Calculated properties

free-standing (111) slab of polar orthorhombic (Pca21) Hf$_{0.5}$Zr$_{0.5}$O$_{2}$ with 5 cation layers, polar along c, Hf and Zr ordered in alternate layers, after adsorption of 4 HF on each face of the 45 Å² cell; r²SCAN+rVV10 (remark: not checked against measurements); cation layer 1–2 spacing change vs. bulk (layer 1 at the positive polar face): 3.2 %; cation layer 2–3 spacing change vs. bulk (layer 1 at the positive polar face): 0.2 %; cation layer 4–5 spacing change vs. bulk (layer 1 at the positive polar face): 0.1 %
vacuum-separated HfO$_{2}$ (010) slab containing 6 cation planes and constructed from the antipolar orthorhombic structure (space group Pbca), top and bottom surfaces each with 2 O swapped for as many NH per 50 Å², Miller indices of the 10.0 × 5.2 × 5.0 Å cell; r²SCAN+rVV10 (remark: not checked against measurements); deviation of the cation interplanar spacing d_1,2 from its bulk value (planes indexed from the surface, averaged over the two film surfaces): -6.4 %; deviation of the cation interplanar spacing d_2,3 from its bulk value (planes indexed from the surface, averaged over the two film surfaces): 0.6 %; deviation of the cation interplanar spacing d_3,4 from its bulk value (planes indexed from the surface, averaged over the two film surfaces): 0.2 %
a free-standing (011) film of 4 cation layers cut from polar orthorhombic (Pca21) ZrO2, polar axis c, with 3 H2O taken up on each face and 1 × (H⁺ taken off on the positive face and H⁺ added on the negative face) per 38 Å² cell; r²SCAN+rVV10 (remark: not checked against measurements); cation layer 1–2 spacing change vs. bulk (layer 1 at the positive polar face): -8.3 %; cation layer 2–3 spacing change vs. bulk (layer 1 at the positive polar face): 2.9 %